DFT results

Within HSE06 with spin–orbit coupling, the Si₁₋ₓGeₓ (x = 0.28125)–Si₁₋ₓSnₓ (x = 0.09375) heterointerface (substrate: Si(001)) (remark: the electron barrier from the first layer into the second missed its lab check) is found to have a hole barrier from the first layer into the second of -0.035 eV.
Within HSE06 with spin–orbit coupling, the InₓAl₁₋ₓN (x = 0.1875)–GaN heterointerface (substrate: GaN(101̄0)) (remark: this method failed a lab check: barrier for holes) is found to have a hole barrier from the first layer into the second of -0.377 eV.
Within HSE06 with spin–orbit coupling, In0.1875Ga0.8125N/Al0.5Ga0.5N on GaN(10−10) (remark: this method failed a lab check: barrier for holes) is found to have a hole barrier from the first layer into the second of 0.436 eV.
Within HSE06 with spin–orbit coupling, In0.1875Ga0.8125N/In0.0625Al0.9375N on Al0.0625Ga0.9375N(0001) (remark: this method failed a lab check: barrier for holes) is found to have a hole barrier from the first layer into the second of 0.715 eV.